At the r2SCAN on r2SCAN+rVV10 geometries level, a surface N atom (bonded to 2 H and Si, and to Nb of the adsorbate; donating an H bond to N; 0.1 Å above the adsorbate-free surface's top heavy atom) beside intact adsorbed NbCl5 on NH₂/NH-terminated β-Si₃N₄(0001) with 6.0 NH₂ nm⁻² and 6.0 NH nm⁻² (coverage 0.67 × 10¹⁴ cm⁻²) shows a ground-state q_Bader(N) of -1.62 e and a Bader charge of N with the core hole (hole charge included) of -1.47 e. At the r2SCAN on r2SCAN+rVV10 geometries level, an N atom (in C6H19N3OTa; bonded to 2 C and Ta; N-C 1.45 to 1.46 Å, N-Ta 2.00 Å) of the adsorbed product of the step O-Ta(NMe2)4* + H2O → O-Ta(NMe2)3(OH)* + HNMe2 (earlier: Ta(NMe2)5 binds at O-H and loses NMe2 as HNMe2) on α-cristobalite SiO2(101) with 4.9 single silanols per nm² (coverage 0.61 per nm²) (remark: the product may have lower forms) shows a ground-state q_Bader(N) of -1.24 e, a Bader charge of N with the core hole (hole charge included) of -1.18 e and an adsorbate's uptake of Bader electrons in response to core ionisation (overstates the charge transfer) of 0.11.